Relaxed structures from a DFT study of Ge on In's site at the P core of the 30° Shockley partial in InP (F-43m)

They can include metastable forms and reference structures, such as a clean host or a free molecule. Learned potentials proposed many of the starting structures, and made any amorphous part.

The defect in the dipole's cell (GeIn287P288, charge +1), relaxed in r2SCAN:
576
Lattice="22.3452 -20.4671 0.9988 21.172 20.4671 -0.9253 0 0 16.707" pbc="T T T"
P 13.006 9.786 -0.405
In 27.548 7.21 -0.257
P 27.512 9.772 -0.257
In 15.435 10.631 -0.275
In 29.908 10.631 -0.341
P 17.9 6.394 -0.227
P 25.141 6.371 -0.197
In 20.32 7.235 -0.192
P 20.298 9.796 -0.206
In 22.712 10.646 -0.203
P 15.471 13.193 -0.248
P 22.731 13.218 -0.163
In 17.895 14.043 -0.171
In 25.148 14.04 -0.201
In 25.218 3.813 -0.136
P 17.978 16.601 -0.077
P 25.301 16.649 -0.117
In 20.397 17.473 -0.056
In 15.864 0.446 0.032
In 22.94 0.41 0.022
P 13.521 -0.476 0.136
In 27.998 -2.982 0.234
In 13.553 -3.031 0.29
P 30.532 -7.231 0.392
P 32.979 -3.741 0.369
In 11.188 -6.577 0.486
In 32.951 -6.321 0.484
P 11.227 -4.059 0.493
P 8.745 -7.286 0.625
Ge 6.357 -3.021 0.754
In 35.42 -2.925 0.85
P 6.387 -0.626 0.865
In 4.06 0.412 0.99
P 42.962 -0.438 1.101
In 40.563 0.428 1.169
P 4.435 2.945 1.242
P 35.62 -0.393 1.282
In 6.865 3.831 1.313
P 6.924 6.381 1.422
In 35.925 3.888 1.519
P 9.986 -0.625 1.627
P 35.967 6.44 1.56
In 9.362 7.203 1.618
P 11.894 2.925 1.718
P 33.519 3.132 1.69
In 31.144 7.288 1.704
P 31.128 9.839 1.735
In 11.796 10.673 1.665
In 14.308 3.832 1.844
P 14.245 6.386 1.763
P 28.761 6.386 1.827
P 16.658 9.789 1.823
In 26.309 10.612 1.838
In 28.826 3.822 1.887
P 21.524 6.376 1.903
In 16.672 7.232 1.851
In 23.935 7.219 1.892
P 23.902 9.78 1.883
In 19.078 10.635 1.88
P 19.103 13.196 1.918
P 26.3 13.178 1.883
In 21.515 14.047 1.935
P 31.265 -0.453 1.978
P 19.183 2.975 1.953
P 26.426 2.967 1.956
In 21.597 3.82 1.967
P 21.613 16.606 2.009
In 24.019 17.488 2.011
P 24.174 -0.445 2.108
In 12.262 0.424 2.145
In 19.347 0.425 2.132
In 26.576 0.412 2.07
In 21.934 -16.616 2.25
P 16.944 -0.427 2.183
P 19.53 -17.48 2.299
P 22.005 -14.06 2.335
In 24.422 -13.215 2.341
In 21.996 -6.395 2.339
P 21.926 -3.84 2.262
In 17.099 -2.98 2.298
In 24.342 -2.996 2.27
In 33.507 0.664 2.334
In 17.198 -13.192 2.398
P 24.447 -10.657 2.372
P 17.201 -10.637 2.428
In 19.61 -9.793 2.376
In 26.867 -9.811 2.417
P 26.858 -7.252 2.385
P 19.582 -7.237 2.358
In 14.755 -6.405 2.448
P 14.7 -3.847 2.407
P 29.234 -3.84 2.356
In 9.951 -3.087 2.446
In 31.655 -2.951 2.393
In 29.28 -6.397 2.46
P 31.729 -10.69 2.561
In 12.376 -9.822 2.568
P 12.358 -7.269 2.613
P 34.167 -7.219 2.6
In 7.512 -6.436 2.688
P 7.483 -3.833 2.65
In 36.601 -6.397 2.828
In 7.837 0.384 2.809
P 36.666 -3.838 2.919
In 39.112 -3.006 3.017
P 2.974 -0.432 3.113
P 39.371 -0.457 3.239
In 0.576 0.442 3.16
In 36.978 0.377 3.352
P 8.13 2.898 3.372
P 37.098 2.962 3.572
In 10.591 3.719 3.747
P 10.582 6.302 3.729
In 34.772 7.27 3.666
In 32.377 3.99 3.807
P 32.341 6.521 3.797
In 13.001 7.212 3.834
P 13.007 9.786 3.772
In 29.915 10.678 3.823
In 27.555 7.234 3.916
P 27.522 9.795 3.919
In 15.433 10.638 3.902
P 15.461 13.202 3.928
P 15.525 2.969 3.97
P 30.034 2.967 3.963
In 17.954 3.816 4.027
In 25.217 3.82 4.036
P 17.886 6.373 3.951
P 25.15 6.379 3.977
In 20.307 7.219 3.987
P 20.284 9.778 3.97
In 22.697 10.625 3.977
P 22.711 13.187 4.015
In 17.886 14.044 4.008
In 25.115 14.035 3.989
In 30.122 0.386 4.106
P 22.814 2.968 4.062
P 17.966 16.601 4.105
P 25.186 16.599 4.07
In 20.389 17.466 4.114
P 27.732 -0.454 4.197
P 20.58 -0.44 4.206
In 15.662 0.425 4.235
In 22.976 0.415 4.188
P 23.135 -17.474 4.333
In 25.561 -16.633 4.33
In 20.717 -2.992 4.345
In 18.316 -16.626 4.397
P 25.634 -14.074 4.427
In 20.794 -13.208 4.43
P 23.208 -7.246 4.435
In 18.377 -6.395 4.449
P 18.311 -3.84 4.38
P 25.563 -3.85 4.378
In 27.984 -2.997 4.419
P 13.218 -0.434 4.368
P 18.387 -14.063 4.474
In 28.054 -13.213 4.501
P 28.094 -10.653 4.516
P 20.812 -10.648 4.463
In 16.001 -9.798 4.527
In 23.228 -9.803 4.456
P 15.972 -7.245 4.521
In 25.629 -6.405 4.462
P 32.994 -3.729 4.542
In 13.45 -2.986 4.463
P 13.599 -10.652 4.625
In 30.521 -9.797 4.629
P 30.536 -7.225 4.568
In 11.109 -6.356 4.666
In 32.956 -6.312 4.659
P 11.013 -3.761 4.668
P 8.714 -7.219 4.78
In 6.4 -2.981 4.892
In 35.461 -2.968 5.02
P 6.736 -0.439 4.999
In 4.291 0.44 5.147
In 33.593 0.659 5.133
P 42.887 -0.443 5.291
In 40.493 0.429 5.371
P 4.448 2.985 5.415
P 35.84 -0.469 5.484
In 6.887 3.813 5.461
P 6.937 6.373 5.582
In 35.951 3.898 5.678
P 35.975 6.449 5.743
In 9.366 7.208 5.786
In 11.797 10.677 5.839
P 11.841 2.888 5.925
P 33.562 3.112 5.865
P 14.229 6.361 5.945
In 31.133 7.311 5.898
P 31.116 9.861 5.907
In 14.276 3.798 6.032
In 28.813 3.83 6.029
P 28.755 6.393 5.999
In 16.658 7.217 6.026
P 16.648 9.777 5.997
In 26.305 10.612 6.017
P 19.189 2.972 6.127
P 26.417 2.968 6.129
In 21.602 3.816 6.143
P 21.525 6.372 6.078
In 23.936 7.214 6.066
P 23.899 9.772 6.059
In 19.07 10.624 6.056
P 19.094 13.184 6.092
P 26.297 13.169 6.063
In 21.505 14.041 6.109
P 31.471 -0.381 6.18
P 21.577 16.6 6.193
In 23.978 17.481 6.168
P 16.965 -0.438 6.28
P 24.147 -0.449 6.301
In 19.362 0.422 6.267
In 26.538 0.413 6.271
In 21.924 -16.614 6.428
P 21.92 -3.842 6.449
In 17.085 -2.99 6.45
P 19.516 -17.48 6.474
P 22.002 -14.058 6.511
In 24.418 -13.207 6.513
P 24.45 -10.649 6.545
P 19.578 -7.236 6.544
In 21.993 -6.397 6.521
P 14.684 -3.854 6.526
P 29.262 -3.817 6.529
In 24.336 -2.999 6.452
In 17.205 -13.187 6.576
P 17.2 -10.632 6.614
In 19.61 -9.792 6.557
In 26.871 -9.8 6.596
P 26.869 -7.24 6.561
In 14.751 -6.409 6.604
In 29.293 -6.379 6.636
In 31.686 -2.906 6.569
In 12.106 0.409 6.564
P 31.732 -10.687 6.735
In 12.369 -9.819 6.702
P 12.348 -7.267 6.697
P 34.165 -7.217 6.776
In 7.518 -6.446 6.909
In 9.917 -3.095 6.918
In 36.599 -6.399 7.016
P 7.517 -3.897 6.976
P 36.658 -3.842 7.124
In 39.098 -2.992 7.202
P 3.007 -0.427 7.192
In 7.688 0.454 7.238
In 0.609 0.44 7.279
P 39.315 -0.44 7.461
In 36.92 0.454 7.605
P 8.093 2.968 7.58
P 9.934 -0.626 7.742
P 37.101 3.01 7.76
In 34.756 7.288 7.842
In 10.565 3.751 7.942
P 10.577 6.326 7.907
P 13.007 9.792 7.948
In 32.361 3.915 7.954
P 32.344 6.474 7.962
In 12.999 7.221 8.011
In 29.901 10.649 8.015
P 15.554 2.976 8.142
P 29.998 3.004 8.128
P 17.893 6.387 8.126
In 27.547 7.213 8.097
P 20.282 9.779 8.147
P 27.511 9.772 8.097
In 15.435 10.633 8.079
P 15.468 13.193 8.105
In 30.179 0.454 8.21
P 22.81 2.963 8.244
In 17.969 3.835 8.197
In 25.217 3.813 8.217
P 25.141 6.37 8.157
In 20.313 7.223 8.161
In 22.694 10.622 8.151
P 22.697 13.18 8.191
In 17.89 14.042 8.182
In 25.098 14.03 8.156
P 25.134 16.586 8.241
P 27.785 -0.436 8.343
P 17.97 16.6 8.277
In 20.388 17.471 8.299
P 20.532 -0.437 8.392
In 15.86 0.444 8.386
In 22.939 0.408 8.376
P 23.14 -17.473 8.501
In 25.558 -16.609 8.502
In 20.692 -2.989 8.522
P 13.521 -0.478 8.491
In 18.33 -16.617 8.581
P 25.635 -14.056 8.598
In 20.8 -13.204 8.609
P 20.82 -10.646 8.639
In 23.235 -9.801 8.633
P 23.217 -7.244 8.61
In 18.357 -6.389 8.628
In 25.637 -6.398 8.638
P 18.278 -3.832 8.557
P 25.578 -3.841 8.552
In 13.539 -3.033 8.648
In 27.999 -2.981 8.588
P 18.394 -14.057 8.653
In 28.064 -13.223 8.667
P 28.096 -10.659 8.69
In 15.98 -9.791 8.705
P 15.945 -7.232 8.701
P 30.534 -7.228 8.745
P 32.984 -3.74 8.722
P 13.566 -10.619 8.802
In 30.521 -9.8 8.804
In 11.17 -6.565 8.841
In 32.954 -6.319 8.837
P 11.212 -4.048 8.851
P 8.728 -7.272 8.979
In 6.345 -3.002 9.099
In 35.426 -2.925 9.203
P 6.393 -0.441 9.227
In 4.06 0.476 9.348
P 42.966 -0.439 9.454
In 40.568 0.427 9.521
P 35.623 -0.393 9.634
P 4.409 3.006 9.6
In 6.86 3.838 9.66
P 6.926 6.39 9.775
In 35.926 3.888 9.871
P 35.968 6.441 9.91
P 9.979 -0.635 9.984
P 33.52 3.133 10.041
In 9.363 7.211 9.971
In 11.799 10.677 10.019
P 11.894 2.926 10.07
P 14.245 6.385 10.117
In 31.139 7.301 10.061
P 31.119 9.854 10.095
In 14.306 3.83 10.197
In 28.825 3.824 10.241
P 28.761 6.388 10.18
In 16.671 7.23 10.205
In 23.934 7.216 10.246
P 16.654 9.787 10.178
P 23.901 9.775 10.235
In 19.073 10.631 10.234
In 26.307 10.618 10.19
P 26.304 13.177 10.225
P 31.266 -0.453 10.331
P 19.181 2.973 10.307
P 26.426 2.968 10.31
In 21.596 3.817 10.321
P 21.522 6.373 10.257
P 19.092 13.19 10.274
In 21.503 14.043 10.287
In 23.974 17.472 10.347
In 26.575 0.412 10.424
P 21.571 16.601 10.384
P 16.944 -0.428 10.536
P 24.174 -0.445 10.462
In 12.248 0.418 10.492
In 19.347 0.424 10.486
In 21.934 -16.616 10.603
P 21.924 -3.841 10.613
In 24.34 -2.997 10.622
P 19.53 -17.481 10.651
P 22.008 -14.06 10.689
In 24.422 -13.208 10.694
P 24.448 -10.652 10.725
In 19.61 -9.794 10.728
P 26.86 -7.252 10.738
P 19.581 -7.238 10.709
In 21.996 -6.396 10.691
P 29.236 -3.839 10.709
In 17.089 -2.982 10.654
In 31.657 -2.95 10.746
In 33.509 0.665 10.684
In 17.199 -13.191 10.75
P 17.2 -10.636 10.778
In 26.87 -9.81 10.771
In 14.745 -6.401 10.804
In 29.282 -6.396 10.814
P 14.687 -3.844 10.769
In 9.952 -3.096 10.837
P 31.731 -10.683 10.915
In 12.368 -9.813 10.924
P 12.345 -7.259 10.97
P 34.168 -7.216 10.955
In 7.524 -6.428 11.077
In 7.836 0.438 11.146
In 36.603 -6.395 11.183
P 7.549 -3.875 11.163
P 36.67 -3.837 11.276
In 39.118 -3.007 11.378
P 2.974 -0.439 11.452
In 0.584 0.44 11.515
P 39.374 -0.457 11.592
In 36.981 0.376 11.704
P 8.138 2.93 11.733
P 37.099 2.961 11.924
In 34.773 7.269 12.017
In 10.595 3.732 12.096
P 10.587 6.312 12.081
P 32.342 6.52 12.147
P 13.009 9.79 12.127
In 32.377 3.989 12.157
In 13.004 7.218 12.187
In 29.914 10.681 12.199
P 15.524 2.971 12.324
P 30.035 2.967 12.316
P 17.887 6.374 12.305
P 25.151 6.379 12.332
In 20.307 7.219 12.339
In 27.556 7.233 12.269
P 20.285 9.778 12.323
P 27.523 9.794 12.271
In 15.435 10.641 12.257
In 22.698 10.626 12.325
P 15.462 13.204 12.285
In 25.116 14.037 12.319
P 22.814 2.968 12.417
In 17.954 3.817 12.38
In 25.217 3.82 12.39
P 22.711 13.188 12.364
In 17.887 14.045 12.366
P 25.188 16.6 12.407
P 27.732 -0.454 12.55
In 22.976 0.416 12.541
In 30.123 0.386 12.458
P 17.968 16.602 12.475
In 20.391 17.465 12.494
P 20.581 -0.44 12.559
In 15.664 0.427 12.587
P 23.131 -17.473 12.69
In 18.317 -16.627 12.75
In 25.547 -16.606 12.69
P 25.564 -3.85 12.73
P 18.313 -3.841 12.731
In 20.718 -2.992 12.697
P 13.221 -0.434 12.716
P 18.389 -14.063 12.826
P 25.631 -14.054 12.788
In 20.796 -13.208 12.783
P 20.813 -10.649 12.815
In 23.23 -9.805 12.812
P 23.209 -7.247 12.789
In 18.378 -6.395 12.801
In 25.629 -6.406 12.815
In 13.455 -2.984 12.841
In 27.984 -2.997 12.772
In 28.058 -13.214 12.858
P 28.096 -10.653 12.873
In 16.002 -9.799 12.879
P 15.973 -7.246 12.871
P 30.536 -7.224 12.922
P 32.995 -3.729 12.896
P 13.6 -10.652 12.974
In 30.522 -9.796 12.984
In 11.107 -6.352 13.035
In 32.956 -6.312 13.013
P 11.018 -3.758 13.066
P 8.713 -7.215 13.178
In 6.404 -2.979 13.294
P 6.734 -0.436 13.342
In 35.461 -2.968 13.374
In 4.29 0.441 13.477
In 33.594 0.657 13.483
P 42.886 -0.442 13.646
In 40.492 0.43 13.726
P 35.841 -0.469 13.837
P 4.444 2.984 13.76
In 6.885 3.803 13.824
P 6.939 6.364 13.942
In 35.952 3.896 14.03
P 35.976 6.447 14.094
In 9.366 7.205 14.14
P 33.563 3.109 14.215
In 11.797 10.676 14.194
P 11.84 2.895 14.279
P 14.232 6.364 14.299
In 31.137 7.298 14.253
P 31.126 9.847 14.265
In 14.278 3.803 14.387
In 28.814 3.828 14.382
P 21.526 6.376 14.432
P 28.756 6.39 14.352
In 16.661 7.221 14.381
In 23.937 7.217 14.42
P 16.654 9.782 14.352
P 23.9 9.777 14.412
In 19.076 10.63 14.41
In 26.308 10.605 14.368
P 19.106 13.191 14.447
P 26.292 13.169 14.403
P 31.471 -0.382 14.533
P 19.19 2.975 14.48
P 26.417 2.968 14.483
In 21.603 3.819 14.497
In 21.518 14.048 14.459
In 24.031 17.495 14.504
P 16.967 -0.436 14.633
In 19.364 0.424 14.621
In 26.539 0.412 14.624
P 21.625 16.607 14.567
P 24.148 -0.449 14.654
P 19.515 -17.48 14.83
In 21.922 -16.613 14.783
P 21.923 -3.842 14.801
In 17.101 -2.988 14.806
In 24.338 -2.999 14.804
P 22.001 -14.057 14.867
In 17.206 -13.188 14.927
In 24.417 -13.208 14.879
P 24.449 -10.65 14.904
In 19.612 -9.792 14.91
P 19.58 -7.237 14.895
P 26.868 -7.241 14.915
In 21.995 -6.397 14.874
P 14.704 -3.857 14.886
P 29.261 -3.817 14.883
In 31.684 -2.906 14.922
In 12.124 0.419 14.906
P 17.202 -10.633 14.964
In 26.871 -9.801 14.951
In 14.761 -6.413 14.958
In 29.292 -6.38 14.99
P 31.731 -10.689 15.09
In 12.377 -9.828 15.056
P 12.36 -7.276 15.051
P 34.165 -7.218 15.131
In 7.502 -6.444 15.301
In 9.907 -3.081 15.305
In 36.598 -6.399 15.372
P 7.445 -3.846 15.495
P 36.654 -3.842 15.482
P 3.003 -0.419 15.53
In 39.092 -2.991 15.562
In 0.599 0.443 15.633
In 7.675 0.396 15.582
P 39.312 -0.44 15.816
P 8.073 2.917 15.948
In 36.917 0.455 15.959
P 9.944 -0.615 16.096
P 37.099 3.01 16.115
In 34.76 7.281 16.194
In 10.552 3.729 16.299
In 32.363 3.906 16.306
P 10.569 6.309 16.261
P 32.349 6.463 16.315
In 12.993 7.213 16.364
P 15.557 2.979 16.496
P 29.998 3.001 16.481
In 30.179 0.452 16.563
P 22.811 2.964 16.597
In 17.973 3.841 16.551
P 20.533 -0.435 16.745
P 27.785 -0.437 16.696
P 23.142 -17.474 16.857
In 18.328 -16.617 16.935
In 25.569 -16.634 16.861
P 18.289 -3.833 16.911
P 25.577 -3.841 16.905
In 20.701 -2.987 16.876
P 18.392 -14.057 17.007
P 25.637 -14.076 16.959
In 20.798 -13.204 16.963
In 28.062 -13.228 17.021
P 28.094 -10.664 17.045
P 20.819 -10.646 16.993
In 23.233 -9.801 16.99
P 23.216 -7.244 16.965
In 18.364 -6.39 16.981
In 25.636 -6.398 16.991
In 15.986 -9.795 17.058
P 15.954 -7.237 17.054
P 13.574 -10.627 17.154
In 30.519 -9.804 17.158
